Calculated properties

- chalcopyrite MgSiN2, (110) face, 4.9 Å thick: PBEsol CBM depth below vacuum 3.04 eV
- ordered Ge0.2Si0.8C in Imm2, no. 44, point defect B(Si) (site 1 of 2), 25% B-doped: PBE+D3 calculated maximum gap around the Fermi energy 0.998 eV, calculated energy separation between the highest filled and lowest empty states 0.000 eV
- TaMo3S6Se2 in Pm, no. 6, point defect As(S) (site 1 of 6), 8.33% As-doped: PBE+D3(BJ) unit cell dimension a 5.549 angstrom, unit-cell parameter b 3.220 angstrom, cell parameter along the c axis 12.28 angstrom, average distance from the dopant site to its 3 nearest neighbors 2.589 angstrom, lattice volume change on a per-atom basis 0.216 %
- YAgTe2 in P-421m, (100) surface, 6.9 Å film: HSE06 calculated energy gap 2.04 eV